Crystal & Space group & Theory & Result \\
\hline
Mn5Sn & #65 & r2SCAN & calculated Eg (with SOC) 0.00 eV \\
Pm2TbYN4 & #10 & r2SCAN shifted to the HSE06 gap & long-wavelength index of refraction 3.33; optical permittivity ε_opt 11.1; RI at 589 nm 2.80; long-wavelength birefringence 0.026; Δn(589 nm) 0.017; direct absorption edge (α = 1 μm⁻¹) 0.93 eV \\
Sc3HfPd4 & R-3m & r2SCAN & CIE 1976 lightness 71; a* coordinate in CIELAB color space 8; b* 27; CIELAB chroma C* 28 \\
Fr8Br3Cl5 & R-3m & r2SCAN+rVV10 & per-atom electron population of the occupied Br(4p) states 5.8; mean energy of the filled bromine 4p states measured from the valence band edge -0.18 eV; per-atom electron population of the occupied Cl(3p) states 5.8; mean energy of the filled chlorine 3p states measured from the valence band edge -0.56 eV \\
Ti3W(PO4)6 & #146 & r2SCAN & per-atom electron population of the occupied Ti(3d) states 1.9; mean energy of the filled titanium 3d states measured from the valence band edge -3.90 eV; per-atom electron population of the occupied W(5d) states 3.1; mean energy of the filled tungsten 5d states measured from the valence band edge -5.64 eV; per-atom electron population of the occupied P(3p) states 1.0; mean energy of the filled phosphorus 3p states measured from the valence band edge -5.17 eV \\
Ca2AlSbO6 & #14 & r2SCAN & elastic constant C11 318 GPa; elastic constant C12 109 GPa; elastic constant C13 124 GPa; elastic constant C22 314 GPa; elastic constant C23 118 GPa; elastic constant C33 309 GPa \\
Mg7Al3 & #12 & r2SCAN & per-atom electron population of the occupied Al(3p) states 3.3; Al 3p-band center vs. EF (occupied states) -2.72 eV \\
La3Ir3Si & C2/m & r2SCAN & CIE 1976 lightness 78; a* coordinate in CIELAB color space 0.00; b* -1; CIELAB chroma C* 1 \\
Ac(HSO4)3 & #173 & r2SCAN & per-atom electron population of the occupied Ac(6d) states 1.0; mean energy of the filled actinium 6d states measured from the valence band edge -4.53 eV; per-atom electron population of the occupied Ac(5f) states 0.4; mean energy of the filled actinium 5f states measured from the valence band edge -3.41 eV; per-atom electron population of the occupied H(1s) states 0.3; mean energy of the filled hydrogen 1s states measured from the valence band edge -8.08 eV \\
Mn4Rh8Ga3Ge & #166 & r2SCAN & resistivity × MFP, worst axis 21.3 ×10⁻¹⁶ Ω m²; spin polarization of the current 32 % \\
SrFe2Cl8 & #15 & r2SCAN+U+rVV10 & V/N 27.8 A^3/atom \\
MgNiSn & #216 & r2SCAN & minimum Mg–Ni interatomic distance 2.63 Å; minimum Ni–Sn interatomic distance 2.63 Å \\